Computed values

compound	symmetry	system	functional	remark	result
amorphous In-Ga-Zn-O (In:Ga:Zn = 1:1:4)	-	O atom (bonded to 1 In and 3 Zn; 3.79 Å from the defect) at interstitial H (charge -1; as a hydroxyl; nearest metals Zn at 2.2 Å, Zn at 2.7 Å, In at 2.7 Å, Zn at 2.7 Å and Zn at 2.8 Å)	LAK on r²SCAN geometries	such values missed their lab check; a learned potential made the glass; it may ionize in a larger cell; metals trap two of the electrons, and in HSE06 such forms are almost never as stable as charge +1; the sign means little, as η is near 1	C_Q (e²qQ/h) of ¹⁷O -1.71 MHz
amorphous InGaZnO4	-	In atom (bonded to 5 O; to 6 O without the defect; 2.54 Å from the defect) at an O vacancy (charge +2; the missing O was bonded to 3 In and 1 Ga; nearest metals In at 2.1 Å, Ga at 2.3 Å, In at 2.5 Å, In at 3.0 Å and Ga at 3.3 Å)	r²SCAN	such values missed their lab check, which had only other elements; a learned potential made the glass; includes a lasting rearrangement of the glass	nuclear quadrupole interaction constant C_Q(¹¹⁵In) -202 MHz; quadrupolar asymmetry parameter ηQ 0.28
SiH2Cl2 on Si-terminated HfSi(210) (b < c < a setting)	-	-	r²SCAN+rVV10//rev-vdW-DF2	the same calculation in rev-vdW-DF2 missed its lab check	energy of adsorption (negative = exothermic) -1.76 eV; formation energy relative to HCl(g), SiH4(g) and H2(g) -3.43 eV
gaseous NiH(acac)	-	name: (acetylacetonato)hydridonickel	B2GP-PLYP-D3(BJ)//ωB97X-D3(BJ)	not checked against measurements; spin-contaminated	adiabatic ionization energy (AIE) 8.55 eV
(2×1)-reconstructed Ge(100) surface with each dimer capped by one SH and one H and all SH on the same side of the row	-	band of the bend of GeH bonded to three Ge (8 modes per cell), A_cell = 1.3 nm²	rev-vdW-DF2	not checked against measurements	per-cell infrared absorption intensity for light polarized normal to the surface 1.0 km/mol
LaF3(0001)	-	reaction La* + 3 F* + 2 H2(g) → La vacancy + LaH2F(g) + 2 HF(g) at a top La atom (originally bonded to 9 F), 1.33 nm² cell	HSE06-D3(BJ)//r²SCAN+rVV10	r2SCAN+rVV10 missed its lab check on which materials etch	overall energy of reaction per atom etched 10.58 eV
a-SiO2 terminated by OH at an areal density of 4.1 nm⁻²	-	band of the O-H stretch of hydrogen-bonded OH bonded to Si (the 3rd highest in wavenumber of 3 such; one mode per cell) at the reacting site after the step O-H* + SiMe2(NMe2)2 → O-SiMe(NMe2)2* + CH4, A_cell = 1.5 nm²	r²SCAN+rVV10	one small patch, and a learned potential made the glass; the product may have lower forms	mean internuclear distance r of the bonds taking part in the stretch 1.009 Å; bond-parallel Cartesian force constant k∥ between the two bonded atoms 29.7 eV/Å²; H···N hydrogen-bond length 1.74 Å
β-gallium(III) oxide	C2/m	O-site C neighboring Ga-site Ge (CO–GeGa), q = +1, sites: O (3 Ga at 1.84–1.94 Å) and Ga (4 O at 1.84–1.87 Å)	r²SCAN	-	q_Bader(Ga) for one atom 3.8 Å from the defect center 1.89 e; q_Bader(Ga) for one atom 3.9 Å from the defect center 1.92 e; q_Bader(O) for one atom 4.1 Å from the defect center -1.29 e
a-Si3N4 surface at coverages of 4.3 nm⁻² for NH2 and 4.3 nm⁻² for NH	-	Al atom (bonded to 3 C, and to N of the surface) of intact adsorbed AlEt3, coverage 0.86 × 10¹⁴ cm⁻²	r²SCAN on r²SCAN+rVV10 geometries	one small patch, and a learned potential made the glass; the surface is metastable, as it has a lower form	ground-state QTAIM charge of Al 2.29 e; Bader charge of Al with the core hole (hole charge included) 2.34 e; adsorbate Bader electron gain in the core-hole state (overstates charge transfer) 0.18
gaseous GaH3(NCMe)	-	name: (acetonitrile)trihydridogallium	ωB97X-D3(BJ)	-	ZPE correction 1.842 eV
P substituting for one Al atom at a depth of 5.7 Å in Al-terminated NiAl(100)	-	-	rev-vdW-DF2	run without spin, though it may be magnetic	height h of P above the top atoms of the bare surface -5.75 Å; P displacement from the ideal lattice site 0.02 Å; shortest P–Ni distance 2.37 Å; shortest P–Al distance 2.85 Å; QTAIM charge of P -0.44 e; maximum displacement of the host atoms 0.13 Å
OSG (SiCOH) with one methyl group per three Si atoms (modeled as Si30C10O55H30)	-	one CO2 molecule, transition state at a single cell's bottleneck: centre to nearest atom of the empty glass 2.36 Å, shortest guest–glass separation O···H 2.35 Å	r²SCAN+rVV10	the glass is a bond-switching model; one of the path's saddles is unconfirmed, so the barrier may be too low	7th highest guest harmonic frequency in the frozen-host approximation 140 cm-1; 8th highest guest harmonic frequency in the frozen-host approximation 130 cm-1
EtOH/Co(0001) (clean surface)	-	coverage 1.19 × 10¹⁴ cm⁻², molecular state	r²SCAN+rVV10	this method missed its lab check	adsorption energy, defined as E(adsorbate/surface) − E(surface) − E(free adsorbate) -0.78 eV
tetragonal (P42/nmc) ZrO2 with Ce on 6.25% of the cation sites	-	clamped to the polar phase's (001) plane at +1% biaxial strain, in its own lowest orientation, one quasi-random Zr30Ce2O64 cell	r²SCAN+rVV10	-	mean Born effective charge on Ce atoms 5.43 e; mean Born effective charge on Zr atoms 5.44 e; mean Born effective charge on O atoms -2.72 e
pre-reaction complex of the gas-phase protolysis WOCl4 + HCOOH → WO(HCOO)Cl3 + HCl	-	singlet state	ωB97M-V//ωB97X-D3(BJ)	not checked against measurements	298 K enthalpy referenced to the isolated reactants -71.4 kJ mol⁻¹
gas-phase reaction TaCl4(OMe) → TaHCl4 + HCHO	-	-	r²SCAN-D4//PBE0-D3(BJ)	not checked against measurements	ΔH_rxn at 298 K 249.4 kJ mol⁻¹
clean Mo(110) surface	-	reaction [C2H3O]* + Ru(EtCp)2 → EtCp* + [C2H3O]Ru(EtCp)* (Ru(EtCp)2 = bis(ethylcyclopentadienyl)ruthenium) at a full inhibitor layer of acetic acid (bound by AcOH → C2H3O* + O* + ½ H2; 3.9 per nm²), slab cell with a surface area of 1.54 nm²	rev-vdW-DF2//r²SCAN+rVV10	not checked against measurements; a product has no bond to the surface, and might desorb	reaction energy from the separated reactants to the adsorbed products 1.43 eV
gaseous Pd(CO)2	-	name: dicarbonylpalladium	ωB97M-V without VV10//ωB97X-D3(BJ)	not checked against measurements	mean static electronic polarisability 9.85 Å^3
F on O's site in amorphous In-Ga oxide (In:Ga = 1:2)	-	at an O site originally bonded to Ga at 1.90 Å, Ga at 1.90 Å, Ga at 1.97 Å, In at 2.54 Å, Fermi level at the conduction band minimum, against ½F2 and ½O2	HSE06 (relaxed in HSE06)	a learned potential made the glass; not checked against measurements; one site in one model	E_form, charge state +1 0.09 eV
ZrSiO4	I41/amd	Au on Si's site	HSE	-	dNN(Au–O) at q = -2 1.92 Å; distance of the Au atom from the lattice site, charge -2 0.69 Å; dNN(Au–O) at q = -3 1.93 Å; distance of the Au atom from the lattice site, charge -3 0.89 Å
dissociation of gaseous PH(NH2) into PH and NH2	-	-	ωB97M-V//ωB97X-D3(BJ)	not checked against measurements; a structure keeps a stray imaginary mode	ΔE_diss(0 K) 3.39 eV
gas-phase silylation Ru(MeCp)2 + SiH4 → Ru(MeCp)(SiH3) + MeCpH	-	MeCpH: 1-methylcyclopentadiene	ωB97X-D3(BJ)	-	molar entropy of the transition structure for elementary step 2 of 2 on the singlet PES relative to the separated reactants (298 K, 1 bar) -139.9 J/(mol K); ΔZPE‡ relative to separated reactants (singlet path, step 2 of 2) 1.7 kJ mol⁻¹
tetragonal W5Si3 (pentatungsten trisilicide)	I4/mcm	antisite Si on the W sublattice (SiW), W site, Wyckoff 4b	RPBE + dilute-defect thermodynamics	not checked against measurements	E_f,eff (low T, stoichiometric composition) 1.51 eV
gaseous Cu2C4H6O4 in the saturated vapor over solid Cu(OAc)	-	chain compound of P21/m symmetry, 4 formula units per primitive unit cell	r²SCAN+rVV10//rev-vdW-DF2	the same calculation in rev-vdW-DF2 missed its lab check on differences between like compounds; melting and decomposition are ignored; a free molecule has an imaginary mode	vapour-phase mole fraction at the temperature where the vapour pressure reaches 1 Torr 1
HCl* → Cl* + H* on Ir(111)	-	-	RPBE//rev-vdW-DF2	not checked against measurements	reaction energy relative to isolated adsorbed species, without coadsorbate interactions -0.96 eV
SiHCl3 adsorbed on bare TiN(100)	-	coverage 0.86 per nm², intact	r²SCAN+rVV10	this method missed its lab check; at best metastable, as a reacted form is lower in r2SCAN+rVV10	adsorption energy, defined as E(adsorbate/surface) − E(surface) − E(free adsorbate) -1.97 eV
LuNiSn4	Cmmm	r2SCAN structure, axes a < c < b	HSE	-	G/A (ballistic) across (111) 0.443 ×10¹⁵ S/m²
isolated system of one neutral sodium atom and one neutral tellurium atom	-	lowest state found, referenced to the free atoms	scalar-relativistic MP2	not checked against measurements	interatomic potential at 2.2 Å -0.689 eV; interatomic potential at 2.4 Å -1.610 eV
monoclinic HfZrO4 (HZO)	Pc	Hf-site Ti (TiHf), ferroelectric orthorhombic phase with alternating (001) planes of Hf and Zr, q = +1, S = 1/2, near-C1 symmetry	PBEsol on HSE06 geometries	a lower, rearranged state exists	sum of Hf atomic spin populations -0.01 electrons; sum of O atomic spin populations 1.04 electrons; sum of Ti atomic spin populations -0.02 electrons; sum of Zr atomic spin populations -0.01 electrons
gas-phase dissociative ionization e⁻ + GaMe2(NiPr2) → GaMe2 + NiPr2⁺ (rearranged) + 2 e⁻	-	-	B2GP-PLYP-D3(BJ)//ωB97X-D3(BJ)	not checked against measurements	reaction threshold energy from thermochemistry at 0 K 8.49 eV
gaseous B(vinyl)2⁺	-	singlet, cation of: divinylboron	ωB97X-D3(BJ)	-	q_Hirshfeld(B) 0.44 e; Hirshfeld charge on each vinyl ligand 0.28 e
reaction NbBr5(g) + 2 SiCl4(g) + 13/2 H2(g) → NbSi2(s) + 5 HBr(g) + 8 HCl(g)	-	-	rev-vdW-DF2	this method missed its lab check, putting depositions too far uphill	reaction energy (electronic) 7.93 eV; reaction free energy at 200 °C with each gas at 1 bar 5.21 eV; reaction free energy at 300 °C with each gas at 1 bar 4.65 eV; reaction free energy at 400 °C with each gas at 1 bar 4.10 eV